DFT results

Formula	Symmetry	Case	Method	Remark	Result
AlFeBi2O6	R3, rhombohedral	tin dopant on a bismuth site (Sn(Bi)) (site 2 of 2), 1 of 6 replaced	DFT-PBE	-	net spin magnetic moment per cell 14 μB; max. atomic spin moment m_s 3.910 μB
ordered Cd0.5Zn0.5Se	P3m1, trigonal	bismuth dopant on a selenium site (Bi(Se)) (next to 3 Cd and 1 Zn), 1 of 16 replaced	DFT-PBEsol	doubtful: the moment doesn't fit the electron count, so bands are partly filled on this k-mesh	net spin magnetic moment per cell 0.669 μB; max. atomic spin moment m_s 0.189 μB
NbLaBa2O6	C2/m, monoclinic	neutral oxygen monovacancy (V(O)) (3-fold site), periodic cell with 30 atoms	WC	doubtful: the moment doesn't fit the electron count, so bands are partly filled on this k-mesh	net spin magnetic moment per cell 0.548 μB; max. atomic spin moment m_s 0.131 μB
IrPd2	P-3m1	Co substituting for Ir, 1 in 9	DFT-PBE	doubtful	net spin magnetic moment per cell 4.04 μB
perovskite MgKF3	-	neutral potassium monovacancy (V(K)), periodic cell with 40 atoms	DFT-r2SCAN	-	net spin magnetic moment per cell 0.987 μB; max. atomic spin moment m_s 0.041 μB
In3GaSe3S	P3m1	P substituting for S, 1 in 4	PBE+D3(BJ)	doubtful: the moment doesn't fit the electron count, so bands are partly filled on this k-mesh	net spin magnetic moment per cell 0.556 μB; max. atomic spin moment m_s 0.061 μB
ordered Ge0.25Si0.75O2	Immm, orthorhombic	antimony dopant on a germanium site (Sb(Ge)), 1 of 4 replaced	DFT-PBE	-	net spin magnetic moment per cell 0.926 μB; max. atomic spin moment m_s 0.158 μB
ordered W0.5Mo0.5Se2	P-6m2, hexagonal	neutral hydrogen interstitial (H(i)), periodic cell with 24 atoms	DFT-HSE06	doubtful	net spin magnetic moment per cell 0.500 μB; max. atomic spin moment m_s 0.149 μB
Mo4Te3S5	Cm	Sc substituting for Mo (next to 4 S and 2 Te), 12.5% Sc	PBE+D3(BJ)	doubtful	net spin magnetic moment per cell 0.189 μB; max. atomic spin moment m_s 0.040 μB
cubic Li2S	-	cadmium dopant on a lithium site (Cd(Li)), 1 of 32 replaced	DFT-PBE	-	net spin magnetic moment per cell 0.999 μB; max. atomic spin moment m_s 0.214 μB
In3GaAs4	P-43m	neutral In vacancy, 32-atom cell	DFT-PBE	doubtful	net spin magnetic moment per cell 0.212 μB; max. atomic spin moment m_s 0.014 μB
W3MoS4Se4	P3m1	Bi substituting for S (site 3 of 4), 1 in 12	DFT-PBE	doubtful	net spin magnetic moment per cell 0.492 μB; max. atomic spin moment m_s 0.136 μB
ordered Na0.75Li0.25AlO2	C2, monoclinic	neutral aluminum monovacancy (V(Al)) (site 1 of 3), periodic cell with 32 atoms	DFT-PBEsol	-	net spin magnetic moment per cell 3 μB; max. atomic spin moment m_s 0.498 μB
2H-WSe2	P63/mmc	neutral Se-on-W antisite, under +1% of biaxial strain in the (0001) plane, 24-atom cell	PBE+D3(BJ)	doubtful	net spin magnetic moment per cell 0.118 μB; max. atomic spin moment m_s 0.058 μB
K2CaC2O6	R-3m	Al substituting for C, 25% Al	DFT-r2SCAN	doubtful: the moment doesn't fit the electron count, so bands are partly filled on this k-mesh	net spin magnetic moment per cell 0.875 μB; max. atomic spin moment m_s 0.272 μB
ordered Sc0.5Al0.5N	P4/mmm, tetragonal	neutral scandium monovacancy (V(Sc)), periodic cell with 64 atoms	DFT-PBEsol	doubtful: the moment doesn't fit the electron count, so bands are partly filled on this k-mesh	net spin magnetic moment per cell 0.618 μB; max. atomic spin moment m_s 0.200 μB
BeLiAs	P4/nmm, tetragonal	selenium dopant on an arsenic site (Se(As)), 1 of 8 replaced	HSEsol	doubtful	net spin magnetic moment per cell 0.500 μB; max. atomic spin moment m_s 0.023 μB
Zn2Mg5O7	P-1, triclinic	neutral zinc monovacancy (V(Zn)), periodic cell with 28 atoms	PBE+D3(BJ)	-	net spin magnetic moment per cell 2 μB; max. atomic spin moment m_s 0.345 μB
Bi2MnTe4	R-3m, rhombohedral	neutral manganese monovacancy (V(Mn)), periodic cell with 28 atoms	DFT (LDA)	-	net spin magnetic moment per cell 13.09 μB; max. atomic spin moment m_s 3.863 μB
ordered Cd0.5Zn0.5S0.5Se0.5	P3m1, trigonal	antimony dopant on a selenium site (Sb(Se)) (next to 1 Cd and 3 Zn), 1 of 8 replaced	HSE06+D3(BJ)	doubtful	net spin magnetic moment per cell 0.000 μB; max. atomic spin moment m_s 0.000 μB
SnTi3S8	-	niobium dopant on a titanium site (Nb(Ti)) in a sheet, 1 of 9 replaced	DFT-HSE06	-	net spin magnetic moment per cell 0.996 μB; max. atomic spin moment m_s 0.215 μB
Mg2Zn2SSe3	P3m1	P substituting for S, 1 in 4	DFT-PBEsol	doubtful: the moment doesn't fit the electron count, so bands are partly filled on this k-mesh	net spin magnetic moment per cell 0.778 μB; max. atomic spin moment m_s 0.196 μB
tetragonal LaOF	-	neutral lanthanum interstitial (La(i)), periodic cell with 24 atoms	DFT-PBEsol	-	net spin magnetic moment per cell 1 μB; max. atomic spin moment m_s 0.192 μB
C	Fmmm	O substituting for C, 1 in 48	DFT (LDA)	-	net spin magnetic moment per cell 0.012 μB; max. atomic spin moment m_s 0.001 μB